clean Ge(111)-2×2 with adatoms, reaction SiHCl3(g) → SiCl3* + H* (dissociative adsorption; SiCl3 goes to the Ge rest atom and H to the Ge adatom) at an adatom and the nearest rest atom (bare Ge and bare Ge), 1.66 nm² cell by r2SCAN+rVV10 → d(Si–Ge) at the TS (bond formed) 2.48 angstrom, d(H–Ge) at the TS (bond formed) 2.31 angstrom, R(Si-H) in the transition-state geometry, bond broken 1.55 angstrom, minimum possible magnitude of the imaginary frequency at the saddle point 35 cm-1